Within GGA-PBEsol, Li5Y3 [Amm2] is found to have a K0 of 25 GPa.

CuTiGe [P63mc] was studied in GGA-PBEsol, where its K0 equals 145 GPa.

Within GGA-PBEsol, MgLaAg2 [P63/mmc] is found to have a K0 of 64 GPa.

Within r²SCAN, CsRb3Br4F4 [Amm2] is found to have a K0 of 22 GPa.